DFT results

## an O vacancy with added H near the interface of SiO2 on Si(001), 1.1 Å into the amorphous SiO2 from interface 1
TASK results
remark: one site in one model; one charge is only metastable; the same calculation in HSE06 missed its lab check
E_t − E_v (+1/0), Si: 1.44 eV
E_t − E_v (+1/-1), Si: 1.41 eV
E_t − E_v (0/-1), Si: 1.39 eV

## O vacancy near the interface of HfO2/SiO2 on Si(001) (model 2), 2.0 Å into the amorphous HfO2 from interface 3, the second SiO2/HfO2 interface, bonded to 3 hafnium atoms
HISS results
remark: one site in one model; a metastable level in HSE06; a nearby site is lower; a lower state of another sort isn't counted; the same calculation in HSE06 missed its lab check
E_t − E_v (+1/0), Si: 0.89 eV

## a Si vacancy near the interface of Al2O3 on Si(001), 4.6 Å into the Si from interface 2, the lower (001) face of Si against Al2O3, at a site bonded to 4 Si
HSE06 results
remark: one site in one model; this method missed its lab check
E_t − E_v (+1/0), Si: 0.00 eV
CTL (+1/0) depth below the Si CBM: 1.13 eV
thermodynamic transition level ε(+1/0) relative to the valence band maximum of amorphous Al2O3: 3.41 eV
E_CBM(a-Al2O3) − ε(+1/0): 2.03 eV

## silicon monovacancy near the interface of Si3N4 with the (001) face of silicon, 2.5 Å into the Si from interface 1, Si coordination 4
TASK results
remark: one site in one model; includes a wider rearrangement of the stack; the carrier is trapped on other atoms nearby; its rebonding leaves an atom further out short of a bond; not converged with the cell's size; the same calculation in HSE06 missed its lab check
E_t − E_v (+1/0), Si: 0.11 eV
E_t − E_v (0/-1), Si: 0.42 eV
E_t − E_v (-1/-2), Si: 0.80 eV